When a neutral In antisite on the Cu site in Cu4InSb (F-43m) (supercell of 24 atoms) is calculated with hybrid DFT (HSE06), the calculated energy gap between occupied and unoccupied states is 0.000 eV.

When the (11-20) facet of YMn2Si (R3m) (7.7 Å thick layer) is calculated with DFT (r2SCAN) (remark: doubtful), the mean density of states in a window of roughly ±0.2 eV centred on EF is 0.654 states/eV per atom, the degree of spin polarisation around EF is 2.83 % and the maximum spin magnetic moment on a single atom is 3.176 μB.

When the (110) facet of RhCoZnSn (F-43m) (8.6 Å thick layer) is calculated with hybrid DFT (HSE06), the mean density of states in a window of roughly ±0.2 eV centred on EF is 0.338 states/eV per atom, the degree of spin polarisation around EF is -10.93 % and the maximum spin magnetic moment on a single atom is 1.826 μB.

We ran DFT-PBEsol on a neutral vanadium monovacancy in V2MoAu (P4/mmm) (pure-element reservoirs, 32-atom supercell) and found that its ΔEf is 1.92 eV.